Computed values

compound, symmetry, theory, result
K2BaSb2O7, No. 139, r2SCAN, m_e* in the ab plane 0.32 m_0; electron effective mass along [001] 0.95 m_0
CaNH, No. 62, r2SCAN, electron effective mass along [001] 0.31 m_0; electron m* (∥ b) 0.38 m_0; electron mass parallel to the a-axis 0.50 m_0
SrRhF5, No. 14, r2SCAN, electron effective mass m* along a direction tilted 27° from the reciprocal axis a* 4.0 m_0; electron m* (∥ b) 7.7 m_0; electron effective mass m_e* at 3° to [10−1] 19 m_0
InGaWO6, No. 163, r2SCAN, m_e* in the ab plane 1.9 m_0; electron effective mass along [001] 1.1 m_0
RbCu2SbBr6, No. 148, r²SCAN+rVV10, m_e* in the ab plane 0.53 m_0; electron effective mass along [001] 4.8 m_0
CuMgGe2O6, No. 15, r2SCAN, electron mass 5° off the ab-plane normal 14 m_0; electron m* (∥ b) 32 m_0
Bi2MoO6, Cmce, r2SCAN, electron mass parallel to the a-axis 0.22 m_0; electron effective mass along [001] 0.31 m_0; electron m* (∥ b) 15 m_0
PdTeI2, No. 2, r²SCAN+rVV10, electron effective mass m_e* at 9° to [11−1] 0.28 m_0; effective mass of electrons at an angle of 18° to the crystallographic b axis 0.41 m_0; conduction-band effective mass at 31° from the a axis 0.88 m_0
Bi6MnSe10, No. 166, r²SCAN+rVV10, m_e* in the ab plane 0.15 m_0; electron effective mass along [001] 3.3 m_0
CaU(PO4)2, Pnma, r²SCAN+U, electron m* (∥ b) 7.0 m_0; electron mass parallel to the a-axis 8.6 m_0; electron effective mass along [001] 33 m_0
C14H10O10, No. 2, r²SCAN+rVV10, conduction-band effective mass at 6° from the a axis 1.5 m_0; m_e* at 17° from the (010) plane normal 2.2 m_0; electron mass 6° off the ab-plane normal 16 m_0
Fe2PaTiO6, No. 1, r²SCAN+U, electron effective mass m_e* at 10° to [1−10] 18 m_0; electron effective mass m_e* at 9° to [01−1] 29 m_0
Ba2Hf3S8, No. 12, r²SCAN+rVV10, electron m* (∥ b) 0.46 m_0; conduction-band effective mass at 9° from the c axis 1.2 m_0; electron effective mass m* along a direction tilted 9° from the reciprocal axis a* 1.8 m_0
Mn(CO3)2, No. 148, r²SCAN+U+rVV10, m_e* in the ab plane 8.2 m_0
Rb2GaPu3O12, C2/m, r2SCAN, electron mass 27° off the ab-plane normal 3.5 m_0; electron m* (∥ b) 7.2 m_0; electron effective mass m_e* at 5° to [10−1] 8.0 m_0
In3SeCl7, No. 156, r²SCAN+rVV10, m_e* in the ab plane 0.38 m_0; electron effective mass along [001] 0.57 m_0
Sr2SnI6, No. 12, r²SCAN+rVV10, electron m* (∥ b) 0.27 m_0; electron mass 3° off the ab-plane normal 2.3 m_0; conduction-band effective mass at 3° from the a axis 16 m_0
ZnCO3, No. 62, r2SCAN, electron m* (∥ b) 1.2 m_0; electron effective mass along [001] 1.3 m_0; electron mass parallel to the a-axis 2.3 m_0
Ag2CoF4, Pbca, r²SCAN+U, electron m* (∥ b) 0.45 m_0; electron mass parallel to the a-axis 0.57 m_0; electron effective mass along [001] 0.58 m_0
Rb2PaBr2Cl4, I4/mmm, r²SCAN+rVV10, m_e* in the ab plane 11 m_0; electron effective mass along [001] 5.2 m_0
C10H8Br4CdN2, No. 14, r²SCAN+rVV10, electron effective mass m_e* at 2° to [101] 4.1 m_0; electron effective mass m* along a direction tilted 21° from the reciprocal axis a* 4.3 m_0
HgPSe2S, No. 2, r²SCAN+rVV10, electron effective mass m* along a direction tilted 16° from the reciprocal axis a* 0.30 m_0; effective mass of electrons at an angle of 18° to the crystallographic b axis 0.43 m_0; conduction-band effective mass at 18° from the c axis 0.98 m_0
Tl2Ge2Se5, No. 15, r²SCAN+rVV10, electron effective mass m* along a direction tilted 2° from the reciprocal axis a* 0.82 m_0; electron m* (∥ b) 0.87 m_0; conduction-band effective mass at 2° from the c axis 2.0 m_0
Cs2MoBr4Cl2, C2/m, r²SCAN+U+rVV10, electron effective mass along [001] 1.7 m_0; electron effective mass perpendicular to the bc plane 7.0 m_0; electron m* (∥ b) 20 m_0